DFT results

TASK gives an O vacancy near the interface of amorphous Al2O3 on amorphous SiO2 (5.2 Å into the amorphous Al2O3 from interface 1, at a site bonded to 4 Al) (remark: one site in one model; not converged with the cell's size; the same calculation in HSE06 missed its lab check) a 0/-2 trap level above the valence band edge of amorphous Al$_{2}$O$_{3}$ of 4.58 eV. HSE06 gives a Ga dangling bond back-bonded to three N atoms near the Al$_{2}$O$_{3}$/Al$_{0.25}$Ga$_{0.75}$N(0001) interface (0.8 Å from the Al$_{2}$O$_{3}$/Ga-face Al$_{0.25}$Ga$_{0.75}$N(0001) interface (interface 1), on the Al$_{0.25}$Ga$_{0.75}$N side) (remark: one site in one model; this method failed its lab check on Si and SiC) a 0/-1 trap level above the valence band edge of amorphous Al$_{2}$O$_{3}$ of 3.64 eV and a depth of the (0/-1) defect level below the conduction band edge of amorphous Al$_{2}$O$_{3}$ of 1.79 eV. HSE06 gives H interstitial near the amorphous Al$_{2}$O$_{3}$/amorphous InGaZn$_{4}$O$_{7}$ interface (on the a-Al$_{2}$O$_{3}$ side, 4.5 Å from interface 1, bonds: 1 O at charge +1, 2 Al at charge -1) (remark: one site in one model; one charge is only metastable; this method missed its lab check) a +1/-1 trap level above the valence band edge of amorphous Al$_{2}$O$_{3}$ of 3.82 eV and a depth of the (+1/-1) defect level below the conduction band edge of amorphous Al$_{2}$O$_{3}$ of 1.62 eV. HSE06 predicts that interstitial O near the interface of amorphous Al2O3 on amorphous InGaZnO4 (5.0 Å into the amorphous Al2O3 from interface 2, bonded to 2 Al + 1 O at charge 0, bonded to 3 Al at charge -2) (remark: one site in one model; a metastable level; not converged with the cell's size; this method missed its lab check) has a -1/-2 trap level above the valence band edge of amorphous Al$_{2}$O$_{3}$ of 1.55 eV and a depth of the (-1/-2) defect level below the conduction band edge of amorphous Al$_{2}$O$_{3}$ of 3.89 eV. HSE06 gives H interstitial near the amorphous Al$_{2}$O$_{3}$/amorphous In$_{3}$GaZn$_{2}$O$_{8}$ interface (on the a-Al$_{2}$O$_{3}$ side, 5.8 Å from interface 1, bonds: 1 O at charge +1, 2 Al at charge -1) (remark: one site in one model; one charge is only metastable; its depth differs with its charge; this method missed its lab check) a +1/-1 trap level above the valence band edge of amorphous Al$_{2}$O$_{3}$ of 3.64 eV and a depth of the (+1/-1) defect level below the conduction band edge of amorphous Al$_{2}$O$_{3}$ of 1.80 eV.